* In2Cu (P4/mmm), pressure: 20 GPa: DFT (LDA) (remark: doubtful: it includes the strain energy of another functional's geometry) relative enthalpy ΔH vs. the Fm-3m polymorph 124.9 meV/atom